Crystal	Case	Theory	Remark	Thermodynamic threshold energy at 0 K [eV]
the gas-phase dissociative electron attachment e⁻ + TeO2Cl → TeO2 + Cl⁻	-	PBE0-D3(BJ)//ωB97X-D3(BJ)	not checked against measurements	-2.11
electron-impact production of H⁺ from gaseous AgH with neutral Ag and 2 free electrons in the final state	-	r²SCAN-D4//ωB97X-D3(BJ)	not checked against measurements	15.94
electron-impact dissociative attachment of RhH₃ gas forming RhH₂ and H⁻	-	CCSD(T)//ωB97X-D3(BJ)	not checked against measurements	2.22
H⁻ formation from gaseous CF₃CH₂CH₃ by electron-induced ion-pair dissociation, leaving CF₃CH₂CH₂⁺	parent molecule: 1,1,1-trifluoropropane	PBE0-D3(BJ)//ωB97X-D3(BJ)	not checked against measurements	12.42